Calculated properties

A surface Zn atom (bonded to 3 O, and to O of the adsorbate; 1.1 Å below the adsorbate-free surface's top heavy atom; one of 2 alike) beside the adsorbed product of the step OH* + AcOH → OAc* + H2O on hydroxylated wurtzite ZnO(0001), with 5.6 bridging OH per nm² (coverage 0.92 per nm²) was studied in PBEsol ΔSCF on r²SCAN+rVV10 geometries (remark: the slab has an unscreened polarization field; the slab's own field lowers the top's lines by roughly 0.2 eV against the substrate's; its calibration, in a metal, may not carry over; the product may have lower forms), where its Zn 2p3/2 binding energy (referenced to the vacuum level of the adsorbate-free surface, calibrated to one measured line) equals 1024.30 eV.